According to WC, tetragonal Ta4VMo [I4/mmm] has a D(E) averaged from about 0.4 eV below to about 0.4 eV above EF of 1.254 states/eV per atom.
At the r2SCAN meta-GGA level, a neutral F vacancy defect (v_F) in trigonal K2IrF6 [P-3m1] (27-atom simulation cell) shows a total spin moment ms of the cell of 2 μB and a largest atomic spin magnetic moment of 0.509 μB.
According to r2SCAN meta-GGA, a neutral Pd-on-Y antisite (Pd_Y) in tetragonal Y2PdAg [P4/mmm] (32-atom simulation cell) has a mean radial displacement of the defect's first coordination shell (positive outward) of -0.052 Å and a maximum displacement of a host atom from its unrelaxed position of 0.752 Å.
According to DFT (PBEsol), an orthorhombic CaAuInGa(010) slab [Cmc21] (15.8-Å-thick slab) has a vacuum work function of 3.2 eV.
According to DFT (PBEsol), a neutral Pt-on-Ni antisite (Pt_Ni) (site 2 of 2) in tetragonal PtNi2Ga [I-4m2] (pure-element reservoirs, 32-atom supercell) has an energy of formation of 0.3 eV.
According to HSE06 hybrid DFT, monoclinic ordered InAs0.6Sb0.4 [C2/m] has a D(E) averaged from about 0.2 eV below to about 0.2 eV above EF of 0.476 states/eV per atom.
According to rVV10, a neutral Se-on-Pb antisite in MgPbSSe [P-6m2] (32-atom cell, from the pure elements) has an energy of formation of 2.1 eV.
According to DFT (PBEsol), Sr substituting for Ca (Sr_Ca) (4-fold site) in orthorhombic Ca5Ga3 [Fmmm] (1 in every 20 substituted) has a D(E) averaged from about 0.4 eV below to about 0.4 eV above EF of 0.852 states/eV per atom.
According to r2SCAN meta-GGA, an orthorhombic Mg4YAg(001) slab [Pmma] (15.3-Å-thick slab) has a vacuum work function of 3.4 eV.
According to HSE06 hybrid DFT, the (11-20) surface of CdInAsS [R3m] (12.7 Å film) has an ionization energy of 5.7 eV.
At the r2SCAN meta-GGA level, tetragonal Yb2Pd2In [P4/mbm] shows a lattice parameter along the a axis of 7.497 Å and a unit cell dimension c of 3.872 Å.
According to HISS, the (100) surface of Ga3Al2P3Sb2 [Imm2] (8.1 Å film) has an EA of 4.0 eV.
At the TM level, a neutral H interstitial in MgFeCr4O8 [Imm2] (28-atom cell, from the pure elements) (remark: doubtful: it includes the strain energy of another functional's geometry) shows an energy of formation of 1.6 eV.
According to HSE06 hybrid DFT, Br substituting for O (5-fold site) in BaAl2O4 [P6322] (12.5% Br) has a lattice parameter along the a axis of 5.337 Å, a unit cell dimension c of 10.70 Å and a relative change in volume per atom of 26.48 %.
According to DFT (PBEsol), monoclinic CuBiO2 [C2/m] has a formation enthalpy of -0.9 eV/atom.
According to HSE06 hybrid DFT, Zn substituting for Li (Zn_Li) (site 1 of 2) in rhombohedral NaLi2InF6 [R3] (1 in every 8 substituted) has a ΔE_sub of 4.4 eV.
At the HSE06 hybrid DFT level, monoclinic SrMg3Cu [P21/m] shows a D(E) averaged from about 0.4 eV below to about 0.4 eV above EF of 0.462 states/eV per atom.
At the r2SCAN meta-GGA level, a neutral Ti vacancy defect (v_Ti) in cubic Ti2MoPd [Fm-3m] (32-atom simulation cell) shows a mean radial displacement of the defect's first coordination shell (positive outward) of -0.020 Å and a maximum displacement of a host atom from its unrelaxed position of 0.034 Å.
At the r²SCAN+D3(BJ) level, rhombohedral HfSeHBr [R3m] shows a lattice parameter along the a axis of 3.560 Å, a unit cell dimension c of 20.46 Å, a density of 7.505 g/cm3, an average nearest-neighbor distance ⟨dNN⟩ of 2.382 Å and a mean layer spacing of 6.820 Å.
At the PET-MAD-S 1.6 (machine-learned potential) level, monoclinic Y2Sc2GeBiTe2 [P2/m] shows a GH of 37.77 GPa, a polycrystalline Young's modulus (Hill) of 92.96 GPa, a maximum zone-centre vibrational frequency of the computational cell of 214.8 cm⁻¹, a mixing enthalpy with respect to P2/m Sc4GeBiTe2 and P2/m Y4GeBiTe2 of 39.86 meV per atom, a VRH Poisson's ratio of 0.231 and a polycrystalline P-wave velocity of 4.202 km/s.
According to HSE06 hybrid DFT, a neutral Sr vacancy defect (v_Sr) in tetragonal SrPd3Si [P4/nmm] (pure-element reservoirs, 40-atom supercell) (remark: doubtful: it includes the strain energy of another functional's geometry) has an energy of formation of 4.2 eV.
At the HSE06 hybrid DFT level, monoclinic SrMg5Se6 [C2/m] shows a volume per atom of 22 Å^3/atom.
At the HSE03 level, Li substituting for Ni (Li_Ni) (site 2 of 2) in orthorhombic CoNi3Al4 [Pmmm] (1 in every 12 substituted) shows a spin polarization near EF of -9.17 % and a largest atomic spin magnetic moment of 1.487 μB.
According to r2SCAN meta-GGA, a neutral V-on-W antisite in V3W [P4/mmm] (32-atom cell) has a D(E) averaged from about 0.4 eV below to about 0.4 eV above EF of 1.337 states/eV per atom.
According to r²SCAN+rVV10, Se substituting for Bi (Se_Bi) (site 1 of 2) in trigonal ordered Rb1.5K0.5NaBi [P3m1] (1 in every 8 substituted) (remark: doubtful) has a total spin moment ms of the cell of 0.250 μB and a largest atomic spin magnetic moment of 0.011 μB.
According to DFT-LDA, cubic Be15FeCu16 [Fm-3m] has a D(E) averaged from about 0.4 eV below to about 0.4 eV above EF of 0.329 states/eV per atom, a spin polarization near EF of -20.60 % and a largest atomic spin magnetic moment of 1.402 μB.
At the r²SCAN+SOC level, Ti substituting for Nb (Ti_Nb) (3-fold site) in hexagonal NbN [P-62m] (1 in every 18 substituted) shows a D(E) averaged from about 0.4 eV below to about 0.4 eV above EF of 0.101 states/eV per atom.
At the OFR2 level, a monoclinic Ag5SnSe6(010) slab [C2/m] (17.3-Å-thick slab) shows a vacuum work function of 4.9 eV.
According to r2SCAN meta-GGA, a neutral Si-on-Zn antisite (4-fold site) in Sr2Zn3Al4Si [P-4m2] (30-atom cell) has a D(E) averaged from about 0.4 eV below to about 0.4 eV above EF of 0.284 states/eV per atom.
According to HSE06 hybrid DFT, a (010) film of Au6Ag5Sn (about 9 Å thick ({11-20} on the underlying hexagonal axes), with Cu for the outermost Ag) has a D(E) averaged from about 0.2 eV below to about 0.2 eV above EF of 0.234 states/eV per atom.
According to DFT (PBEsol), a tetragonal AgCu7(110) slab [P4/mmm] (5.5-Å-thick slab) has a vacuum work function of 4.7 eV.
According to r2SCAN meta-GGA, a tetragonal AuAg2S2(101) slab [I4/mmm] (10.8-Å-thick slab) has a vacuum work function of 5.6 eV.